Computed values

At the PET-OMat-S (machine-learned potential) level, ScTeH in P-6m2 shows a compression modulus of 73 GPa.
At the r²SCAN level, RbSnH in P2_1/m, monoclinic (remark: without LO-TO splitting) shows a maximum zone-center phonon frequency (no LO-TO splitting) of 1534 cm⁻¹.
At the HSE06 level, Pd5ZnAs in P4/mmm shows a calculated band gap of 0.00 eV.
According to PBEsol, Tm2In in P6_3/mmc, hexagonal has an electronic density of states near the Fermi level (within about 0.2 eV) of 6.102 states/eV per atom, a spin polarization near the Fermi level of -89.22 % and a largest local magnetic moment (spin contribution) of 1.354 Bohr magnetons.